Calculated properties

According to GW (G₀W₀@PBE), SrLa2TiO6 [R-3] has a calculated smallest direct gap of 5.359 eV.